First-principles data

Task: estimate the optB88-vdW//r²SCAN+rVV10 result for the reaction C2H5S* + H2 → EtSH + H* at a full inhibitor layer of ethanethiol (bound by EtSH → C2H5S* + ½ H2; 5.0 per nm²) on bare TiN(100) surface (cell footprint 1.78 nm²) (remark: r2SCAN+rVV10 missed its lab check on layers' densities and losses; from a constrained structure, not a true saddle).
Answer: ETS − EIS, with the adsorbed state as initial state (IS) 0.88 eV and apparent activation energy relative to the separated reactants 0.84 eV

Q: What does r²SCAN+rVV10 give for the reaction F* + Hf(NEtMe)4 → NEtMe* + HfF(NEtMe)3 (Hf(NEtMe)4 = tetrakis(ethylmethylamido)hafnium) on a-HfO2 with 6.7 F/nm² (cell footprint 1.19 nm²) (remark: this method missed its lab check on barriers; a higher saddle may lie on the way; crowded by its periodic images; one patch of a glass that a learned potential made; the slab has a lower form)?
A: The ETS − EIS, with the adsorbed state as initial state (IS) is 0.57 eV and the apparent activation energy relative to the separated reactants is -2.30 eV.

Task: estimate the optB88-vdW//r²SCAN+rVV10 result for the reaction Ru(tmm)(CO)3 → Ru(tmm)(CO)2* + CO (Ru(tmm)(CO)3 = tricarbonyl(trimethylenemethane)ruthenium) at a full inhibitor layer of phenol (bound by phenol + OH* → C6H5O* + H2O; 4.1 per nm²), less one molecule per cell, on amorphous SiO2 surface with an OH density of 4.1 nm⁻² (cell footprint 1.45 nm²) (remark: not checked against measurements; from a constrained structure, not a true saddle; one patch of a glass that a learned potential made; the constraint may raise the top; the slab has a lower form).
Answer: apparent activation energy relative to the separated reactants 1.98 eV, ETS − EIS, with the adsorbed state as initial state (IS) 2.78 eV and ΔE‡ shift of the TS level by the inhibitor (inhibited − uninhibited, best site on each) 1.27 eV

Task: estimate the transition-state theory on optB88-vdW//r²SCAN+rVV10 result for the reaction Hf(OtBu)4 → C16H35HfO4* + H* (by C-H scission; Hf(OtBu)4 = tetrakis(tert-butoxo)hafnium) at a full inhibitor layer of butanethiol (bound by BuSH → C4H9S* + ½ H2; 6.1 per nm²) on clean (110) surface of tungsten (at a gas pressure of 10 Pa, in a 1.48 nm² simulation cell) (remark: not checked against measurements; from a constrained structure, not a true saddle; with estimated vibrations).
Answer: Arrhenius activation energy for reaction from the adsorbed state (250 °C) 6.48 eV, decadic logarithm of the rate coefficient in s⁻¹ for reaction out of the adsorbed state at 250 °C -52.7 and log10 of the reactive uptake coefficient at 250 °C -65.8

Task: estimate the rev-vdW-DF2//r²SCAN+rVV10 result for the reaction HfCp2Me2 → C12H15Hf* + H* (by C-H scission; HfCp2Me2 = bis(cyclopentadienyl)dimethylhafnium) at a full inhibitor layer of butanal (bound by butanal → C4H7O* + ½ H2; 3.8 per nm²) on clean (0001) surface of ruthenium (cell footprint 1.57 nm²) (remark: not checked against measurements; the inhibitors move aside, over an unknown barrier).
Answer: apparent activation energy relative to the separated reactants 1.49 eV, ETS − EIS, with the adsorbed state as initial state (IS) 2.11 eV, ΔE‡ shift of the TS level by the inhibitor (inhibited − uninhibited, best site on each) 2.53 eV and reaction energy from the separated reactants to the adsorbed products 0.27 eV